Computed values

adsorbate-free (010) face of NiSi (Miller indices referred to the Pnma cell with b shortest), reaction Hf(NMe2)4 → Hf(NMe2)3* + NMe2* (with further changes of bonds; Hf(NMe2)4 = tetrakis(dimethylamido)hafnium), 1.13 nm² cell
functional: RPBE//r²SCAN+rVV10
remark: not checked against measurements; other bonds change too; the slab has a lower form
energy change of reaction from isolated reactants to adsorbed products: 0.34 eV

OH-terminated amorphous HfO2 (6.7 OH nm⁻²), reaction [C2H2N3]* + HfCp(NMe2)3 → NMe2* + [C2H2N3]Hf(C5H5)(NMe2)2* (HfCp(NMe2)3 = (cyclopentadienyl)tris(dimethylamido)hafnium) at a full inhibitor layer of 1,2,4-triazole (bound by triazole + OH* → C2H2N3* + H2O; 4.2 per nm²), less one molecule per cell,, 1.19 nm² cell
functional: rev-vdW-DF2//r²SCAN+rVV10
remark: not checked against measurements; one patch of a glass that a learned potential made
energy change of reaction from isolated reactants to adsorbed products: -0.52 eV

amorphous MoO3 with 4.1 OH per nm² (a model of molybdenum's native oxide), carrying the product of Ru(dmbd)(CO)3 → Ru(dmbd)(CO)2* + CO, reaction Ru(dmbd)(CO)2* + H2 → RuH(CO)2(dmbd·H)*, 1.46 nm² cell
functional: r²SCAN+rVV10
remark: not checked against measurements; one patch of a glass that a learned potential made; the precursor's own reaction is doubtful
energy change of reaction from isolated reactants to adsorbed products: -0.46 eV

(0001)-oriented hexagonal La2O3 with a hydroxyl-terminated surface carrying 10.0 OH sites per nm², MoCl5 adsorbed on a full inhibitor layer of butanethiol (bound by BuSH + OH* → C4H9S* + H2O; 5.8 per nm²), less one molecule per cell,, 1.20 nm² cell
functional: transition-state theory on r²SCAN+rVV10
remark: not checked against measurements; the slab has a lower form; the surface has many forms, and lower ones may exist; with estimated vibrations
activation energy for molecular desorption from the Arrhenius equation at 400 °C: 0.69 eV
lg(A/s⁻¹) for desorption of the undissociated molecule, T = 400 °C: 16.5
common logarithm of k_des in s⁻¹ for the molecularly adsorbed species leaving intact at 250 °C: 9.9
common logarithm of k_des in s⁻¹ for the molecularly adsorbed species leaving intact at 400 °C: 11.4
common logarithm of k_des in s⁻¹ for the molecularly adsorbed species leaving intact at 550 °C: 12.3

bare TiN(100) slab, reaction [C4H9S]* + Si2Cl6 → Cl* + [C4H9S]Si(SiCl3)Cl2 at a full inhibitor layer of butanethiol (bound by BuSH → C4H9S* + ½ H2; 5.6 per nm²), less one molecule per cell,, 1.78 nm² cell, gas at 10 Pa
functional: transition-state theory on r²SCAN+rVV10
remark: not checked against measurements; other bonds change too; the reference layer relaxed to a lower form; with estimated vibrations
log10 of the net turnover frequency in s⁻¹ at 250 °C, neglecting competing reactions: -18.7
log10 of the net turnover frequency in s⁻¹ at 400 °C, neglecting competing reactions: -14.8
log10 of the net turnover frequency in s⁻¹ at 550 °C, neglecting competing reactions: -12.3

bare Mo(110) versus α-cristobalite SiO2(101) with 4.9 single silanols per nm², initial uptake of MoCl5 with no inhibitor, precursor at 10 Pa
functional: transition-state theory on optB88-vdW//r²SCAN+rVV10 (no better than guessing on published processes)
remark: r2SCAN+rVV10 missed its lab check on sticking probabilities; first steps on ideal surfaces, not a film's selectivity; this approach missed its lab check on selectivity; uptake on Mo(110) may be too high; uptake on hydroxylated cristobalite may be too low
log10 of the adsorption rate ratio Mo(110)/hydroxylated cristobalite at 250 °C: 1.6
log10 of the adsorption rate ratio Mo(110)/hydroxylated cristobalite at 400 °C: 2.6
log10 of the adsorption rate ratio Mo(110)/hydroxylated cristobalite at 550 °C: 3.1

OH-terminated amorphous Al2O3 (7.2 OH nm⁻²), reaction O-H* + MoO2(acac)2 → O-MoO2(acac)* + Hacac (MoO2(acac)2 = bis(acetylacetonato)dioxomolybdenum) at a full inhibitor layer of aniline (bound by aniline + OH* → C6H6N* + H2O; 4.5 per nm²), 1.11 nm² cell
functional: optB88-vdW//r²SCAN+rVV10
remark: not checked against measurements; a surface atom is drawn up, over an unknown barrier; from a constrained structure, not a true saddle; one patch of a glass that a learned potential made; the slab has a lower form
ΔETS (vs. separated reactants): 4.27 eV

bare W(110) surface, reaction [C8H17S]* + MoCl5 → Cl* + [C8H17S]MoCl4* at a full inhibitor layer of 1-octanethiol (bound by OctSH → C8H17S* + ½ H2; 6.1 per nm²), less one molecule per cell,, 1.48 nm² cell
functional: r²SCAN+rVV10
remark: not checked against measurements; the top may be a constrained point on the way into the layer
ΔETS (vs. separated reactants): -0.71 eV

methylated amorphous SiO2 (a model of SiOCH), with 2.8 Si-CH3 and 1.4 OH per nm², carrying the product of O-H* + Mo(MeCp)(CO)2(NO) → O-Mo(CO)2(NO)* + MeCpH, reaction Mo(CO)2(NO)* + H2 → Mo(CO)(NO)(H2)* + CO, 1.45 nm² cell
functional: optB88-vdW//r²SCAN+rVV10
remark: not checked against measurements; a lower path may exist; one patch of a glass that a learned potential made; the slab may have a lower form
barrier height measured from the adsorbed state: 1.86 eV
ΔETS (vs. separated reactants): 1.86 eV

bare Pt(111) surface, HfCl4 adsorbed on a full inhibitor layer of butanal (bound by butanal → C4H7O* + ½ H2; 5.4 per nm²), 1.67 nm² cell
functional: r²SCAN+rVV10
remark: the adsorbed precursor has a lower state, perhaps behind a barrier; the reference layer relaxed to a lower form
shortest distance from the molecule's Hf to an inhibitor's H: 2.98 angstrom
Hf height of the precursor above the pristine layer's top heavy atom: 3.0 angstrom
net charge of the adsorbed molecule by Bader charge analysis: 0.01 e

bare TiC(100) slab, reaction [C4H9S]* + Ru(EtCp)2 → EtCp* + [C4H9S]Ru(EtCp) (Ru(EtCp)2 = bis(ethylcyclopentadienyl)ruthenium) at a full inhibitor layer of butanethiol (bound by BuSH → C4H9S* + H*; 2.5 per nm²), 1.21 nm² cell, gas at 10 Pa
functional: transition-state theory on rev-vdW-DF2//r²SCAN+rVV10
remark: not checked against measurements; from a constrained structure, not a true saddle; with estimated vibrations
activation energy of the reaction from the adsorbed state, from the local Arrhenius slope at 250 °C: 3.31 eV
base-10 logarithm of the unimolecular rate constant from the adsorbed state in s⁻¹ at 250 °C: -18.8
decadic logarithm of the reaction probability per incident molecule at 250 °C: -29.2

bare Ru(0001) surface, reaction [C8H17S]* + HfCl4 → Cl* + [C8H17S]HfCl3 at a full inhibitor layer of 1-octanethiol (bound by OctSH → C8H17S* + ½ H2; 5.7 per nm²), 1.57 nm² cell, gas at 10 Pa
functional: transition-state theory on rev-vdW-DF2//r²SCAN+rVV10
remark: not checked against measurements; from a constrained structure, not a true saddle; the final products' energy is unknown; the top may be a constrained point on the way into the layer; with estimated vibrations
log10 of the net turnover frequency in s⁻¹ at 150 °C, neglecting competing reactions: -38.2
log10 of the net turnover frequency in s⁻¹ at 250 °C, neglecting competing reactions: -31.0
log10 of the net turnover frequency in s⁻¹ at 350 °C, neglecting competing reactions: -26.0

bare c-TaN(100) (distorted), tetrakis(dimethylamido)hafnium adsorbed on a full inhibitor layer of aniline (bound by aniline → C6H6N* + ½ H2; 3.9 per nm²), less one molecule per cell,, 1.54 nm² cell
functional: transition-state theory on rev-vdW-DF2//r²SCAN+rVV10
remark: not checked against measurements; its electronic state is in doubt; the ideal slab's distortion is peculiar to this cell; with estimated vibrations
activation energy for molecular desorption from the Arrhenius equation at 250 °C: 0.72 eV
common logarithm of k_des in s⁻¹ for the molecularly adsorbed species leaving intact at 150 °C: 10.5
common logarithm of k_des in s⁻¹ for the molecularly adsorbed species leaving intact at 250 °C: 12.2

clean tetragonal W2N(001) with a β-Mo2N-type structure, inhibitor layer of (dimethylamino)trimethylsilane (bound by SiMe3(NMe2) → SiC5H14N* + ½ H2), 1.46 nm² cell, 0.7 molecules per nm²
functional: r²SCAN+rVV10
remark: the slab has a lower form
electronic work function (eWF): 3.14 eV

OH-terminated wurtzite ZnO(0001) with a bridging hydroxyl density of 5.6 nm⁻², tricarbonyl(trimethylenemethane)ruthenium adsorbed on a full inhibitor layer of (dimethylamino)trimethylsilane (bound by SiMe3(NMe2) + H* → SiC3H9* + C2H7N; 2.8 per nm²), 1.44 nm² cell
functional: r²SCAN+rVV10
remark: not checked against measurements; the polar slab has an unscreened field
ΔE_ads for the molecularly adsorbed state (negative = stable): -0.38 eV

OH-terminated amorphous InGaZnO4 (6.9 OH nm⁻²), reaction O-H* + Hf(MeCp)2Me(OMe) → O-Hf(MeCp)2Me* + MeOH (Hf(MeCp)2Me(OMe) = methoxo(methyl)bis(methylcyclopentadienyl)hafnium), 1.16 nm² cell, gas at 10 Pa
functional: transition-state theory on optB88-vdW//r²SCAN+rVV10
remark: r2SCAN+rVV10 missed its lab check on sticking probabilities; one patch of a glass that a learned potential made; the slab has a lower form; with estimated vibrations
log10 of the net turnover frequency in s⁻¹ at 150 °C, neglecting competing reactions: 4.1
log10 of the net turnover frequency in s⁻¹ at 250 °C, neglecting competing reactions: 4.1
log10 of the net turnover frequency in s⁻¹ at 350 °C, neglecting competing reactions: 4.0
log10 of the net turnover frequency in s⁻¹ at 450 °C, neglecting competing reactions: 3.7

bare Cu(111) surface, reaction Al(iBu)3 → C12H26Al* + H* (by C-H scission; Al(iBu)3 = triisobutylaluminium) at a full inhibitor layer of aniline (bound by aniline → C6H6N* + ½ H2; 5.4 per nm²), less one molecule per cell,, 1.48 nm² cell, gas at 10 Pa
functional: transition-state theory on r²SCAN+rVV10
remark: not checked against measurements; with estimated vibrations
activation energy of the reaction from the adsorbed state, from the local Arrhenius slope at 250 °C: 1.34 eV
log10 A (s⁻¹), reaction from the adsorbed state, 250 °C: 13.3
base-10 logarithm of the unimolecular rate constant from the adsorbed state in s⁻¹ at 250 °C: 0.3
log10 of the back-reaction rate constant in s⁻¹ at 250 °C: 6.3
decadic logarithm of the reaction probability per incident molecule at 250 °C: -13.8

clean TiSi2(001) with the C54 structure, H2O adsorbed on a full inhibitor layer of pyridine (bound by pyridine → C5H4N* + H*; 3.8 per nm²), 1.57 nm² cell
functional: optB88-vdW//r²SCAN+rVV10
remark: r2SCAN+rVV10 missed its lab check on layers' densities and losses; the slab has a lower form
ΔE_ads for the molecularly adsorbed state (negative = stable): -0.40 eV

bare Mo(110) surface, reaction Hf(MeCp)2Me2 → Hf(MeCp)Me2* + MeCp* (Hf(MeCp)2Me2 = dimethylbis(methylcyclopentadienyl)hafnium), 1.12 nm² cell, gas at 10 Pa
functional: transition-state theory on r²SCAN+rVV10
remark: this method missed its lab check on sticking probabilities; a higher saddle may lie on the way; crowded by its periodic images; the adsorbed molecule has a nearly broken bond; the saddle covers only part of the step; the saddle may be that of another motion; with estimated vibrations
log10 of the net turnover frequency in s⁻¹ at 150 °C, neglecting competing reactions: 4.1
log10 of the net turnover frequency in s⁻¹ at 250 °C, neglecting competing reactions: 4.1
log10 of the net turnover frequency in s⁻¹ at 350 °C, neglecting competing reactions: 4.0
log10 of the net turnover frequency in s⁻¹ at 450 °C, neglecting competing reactions: 4.0

Si0.5Ge0.5(100) with Si–Ge dimers each carrying OH on the Si and H on the Ge, the OH alternating sides along the row, reaction Ge-H* + Ru(tmm)(CO)3 → Ge-Ru(CO)3(tmm·H)* (Ru(tmm)(CO)3 = tricarbonyl(trimethylenemethane)ruthenium) at a full inhibitor layer of (dimethylamino)trimethylsilane (bound by SiMe3(NMe2) + H* → SiC3H9* + C2H7N; 3.3 per nm²), 1.22 nm² cell
functional: ωB97M-V//r²SCAN+rVV10
remark: not checked against measurements; a structure isn't fully relaxed; from a constrained structure, not a true saddle; one random arrangement of the alloy
ΔETS (vs. separated reactants): 3.98 eV
barrier height measured from the adsorbed state: 4.52 eV

bare RuO2(110), HfCl4 adsorbed on a full inhibitor layer of aniline (bound by aniline → C6H6N* + H*; 1.7 per nm²), 1.18 nm² cell
functional: r²SCAN+rVV10
remark: r2SCAN+rVV10's magnetism here may be an artefact
shortest distance from the molecule's Cl to an inhibitor's H: 2.40 angstrom
shortest Cl–Ru distance between the molecule and the surface (Cl in the molecule, Ru in the surface): 2.52 angstrom
shortest Hf–O distance between the molecule and the surface (Hf in the molecule, O in the surface): 1.91 angstrom
Hf height of the precursor above the pristine layer's top heavy atom: -1.0 angstrom
net charge of the adsorbed molecule by Bader charge analysis: -0.13 e

Si(110), with one H on each top Si atom versus amorphous SiO2 with 4.1 OH per nm², initial uptake of Ge2H6 with no inhibitor, precursor at 10 Pa
functional: transition-state theory on optB88-vdW//r²SCAN+rVV10 (no better than guessing on published processes)
remark: r2SCAN+rVV10 missed its lab check on sticking probabilities; first steps on ideal surfaces, not a film's selectivity; one patch of a glass that a learned potential made; the slab has a lower form; this approach missed its lab check on selectivity; uptake on H-terminated Si(110) is rough
lg(uptake rate on H-terminated Si(110) / uptake rate on SiO2) at 400 °C: -6.8
lg(uptake rate on H-terminated Si(110) / uptake rate on SiO2) at 500 °C: -5.8
lg(uptake rate on H-terminated Si(110) / uptake rate on SiO2) at 600 °C: -5.0

a-Si3N4 surface bearing 4.3 NH2 groups and 4.3 NH groups per nm², MoCl5 adsorbed on a full inhibitor layer of butyltrihydroxysilane (bound by Si(nBu)(OH)3 + NH2* → SiC4H11O3* + NH3; 3.4 per nm²), 1.16 nm² cell
functional: r²SCAN+rVV10
remark: its electronic state is in doubt; one patch of a glass that a learned potential made; the slab has a lower form
shortest distance from the molecule's Cl to an inhibitor's H: 2.57 angstrom
Mo height of the precursor above the pristine layer's top heavy atom: 0.7 angstrom
net charge of the adsorbed molecule by Bader charge analysis: -0.09 e

Si(100)-(2×1), with one NH2 and one H on each dimer, and every NH2 on the same side of the row, reaction Si-H* + HfCp(NMe2)3 → Si-Hf(C5H5)(NMe2)2* + HNMe2 (HfCp(NMe2)3 = (cyclopentadienyl)tris(dimethylamido)hafnium), 1.18 nm² cell, gas at 10 Pa
functional: transition-state theory on HSE06-D3(BJ)//r²SCAN+rVV10
remark: r2SCAN+rVV10 missed its lab check on sticking probabilities; a lower path may exist; with estimated vibrations
base-10 logarithm of the unimolecular rate constant from the adsorbed state in s⁻¹ at 250 °C: 3.6

w-CoO(0001) with a bridging OH density of 5.7 × 10¹⁴ cm⁻² (Co native oxide model), reaction [C4H9O3P]H* + HfCl4 → [C4H9O3P]HfCl3* + HCl at a full inhibitor layer of butylphosphonic acid (bound by BuPO3H2 → PC4H10O3* + H*; 2.8 per nm²), 1.40 nm² cell, gas at 10 Pa
functional: transition-state theory on rev-vdW-DF2//r²SCAN+rVV10
remark: not checked against measurements; from a constrained structure, not a true saddle; the rate leaves out the wait in a deeper state, so may be far too fast; the top is only an upper limit; the top may be a constrained point on the way into the layer; this method nearly closes the oxide's gap; with estimated vibrations
activation energy of the reaction from the adsorbed state, from the local Arrhenius slope at 250 °C: 0.84 eV
decadic logarithm of the reaction probability per incident molecule at 250 °C: -0.7

adsorbate-free Cu(111) against model SiOCH (methylated a-SiO2, 2.8 Si-bound CH3 and 1.4 OH per square nanometre), initial uptake of Si(NCO)4 with no inhibitor, precursor at 10 Pa
functional: transition-state theory on r²SCAN+rVV10 (no better than guessing on published processes)
remark: this method missed its lab check on sticking probabilities; first steps on ideal surfaces, not a film's selectivity; one patch of a glass that a learned potential made; the limits are for a further step that takes 1 s or no time; the slab may have a lower form; this approach missed its lab check on selectivity; uptake on Cu(111) may be too high
log10 uptake-rate ratio, Cu(111) over SiOCH, at 350 °C (lower bound): 0.6
upper bound on log10 of the uptake-rate ratio, Cu(111) to SiOCH, at 350 °C: 2.5

bare Mo(110) versus aminated monoclinic HfO2(001), with 3.8 bridging NH2 and 3.8 bridging OH per nm², initial uptake of MoOCl4 with no inhibitor, precursor at 10 Pa
functional: transition-state theory on rev-vdW-DF2//r²SCAN+rVV10 (no better than guessing on published processes)
remark: this method missed its lab check on sticking probabilities; first steps on ideal surfaces, not a film's selectivity; the slab has a lower form; this approach missed its lab check on selectivity; uptake on Mo(110) may be too high; uptake on nitrided HfO2 is rough
log10 of the uptake rate on Mo(110) over that on nitrided HfO2 (250 °C): 0.6
log10 of the uptake rate on Mo(110) over that on nitrided HfO2 (400 °C): 1.0
log10 of the uptake rate on Mo(110) over that on nitrided HfO2 (550 °C): 1.3

OH-terminated amorphous TiO2 (4.1 OH nm⁻²), TiCl4 adsorbed on a full inhibitor layer of (dimethylamino)trimethylsilane (bound by SiMe3(NMe2) + H* → SiC3H9* + C2H7N; 3.4 per nm²), 1.46 nm² cell
functional: rev-vdW-DF2//r²SCAN+rVV10
remark: not checked against measurements; one patch of a glass that a learned potential made
ΔE_ads for the molecularly adsorbed state (negative = stable): -0.69 eV